First-principles data

r2SCAN gives PtCu₃ (Pmm2) a mean distance to the nearest neighbour of 2.562 Å, a lattice constant a of 2.761 Å, a lattice constant b of 4.220 Å, a lattice constant c of 4.345 Å and a mean distance from the Pt site to its 12 nearest neighbours of 2.623 Å.